{"formula": "K2RuO2F4", "sg": "No. 12", "xc": "DSH", "calculated maximum bandgap in the neighbourhood of the Fermi energy [eV]": 6.156, "calculated highest occupied to lowest unoccupied eigenvalue gap [eV]": 6.156}
{"formula": "Se2S", "sg": "No. 4", "xc": "B3PW91", "calculated maximum bandgap in the neighbourhood of the Fermi energy [eV]": 2.669, "calculated highest occupied to lowest unoccupied eigenvalue gap [eV]": 2.669}
{"formula": "ordered AlP0.5Sb0.5", "sg": "No. 26", "case": "lead incorporated on the aluminum sublattice (site 2 of 2), substitution level 1/16", "xc": "DFT (LDA)", "calculated maximum bandgap in the neighbourhood of the Fermi energy [eV]": 0.237, "calculated highest occupied to lowest unoccupied eigenvalue gap [eV]": 0.000}
{"formula": "lead tin sulfide (Pb5SnS6)", "sg": "No. 12", "case": "neutral tin interstitial, 36 atoms/cell", "xc": "DD-RSH-CAM", "calculated maximum bandgap in the neighbourhood of the Fermi energy [eV]": 0.357, "calculated highest occupied to lowest unoccupied eigenvalue gap [eV]": 0.357}
{"formula": "lithium silver iodide (LiAg3I4)", "sg": "No. 121", "case": "neutral missing silver atom (site 2 of 2), 32 atoms/cell", "xc": "DFT-HSE06", "calculated maximum bandgap in the neighbourhood of the Fermi energy [eV]": 3.183, "calculated highest occupied to lowest unoccupied eigenvalue gap [eV]": 0.000}
{"formula": "Hf4ZrS4Se6", "case": "sheet", "xc": "DFT-HSE06", "calculated maximum bandgap in the neighbourhood of the Fermi energy [eV]": 1.475, "calculated highest occupied to lowest unoccupied eigenvalue gap [eV]": 1.475}
{"formula": "magnesium orthosilicate", "sg": "No. 36", "experiment": "Mg2SiO4 (forsterite, Pnma): band gap 8.7 eV (300 K, normal-incidence specular reflectance)", "xc": "DFT-HSE06", "calculated maximum bandgap in the neighbourhood of the Fermi energy [eV]": 6.794, "calculated highest occupied to lowest unoccupied eigenvalue gap [eV]": 6.794}
{"formula": "magnesium vanadium oxide (MgVO3)", "sg": "No. 63", "case": "carbon incorporated on the oxygen sublattice (4-fold site), substitution level 1/18", "xc": "DD-r2SCANH", "calculated maximum bandgap in the neighbourhood of the Fermi energy [eV]": 3.881, "calculated highest occupied to lowest unoccupied eigenvalue gap [eV]": 3.881, "cell spin magnetic moment [μB]": 4, "largest local spin magnetic moment μ_spin [μB]": 0.813}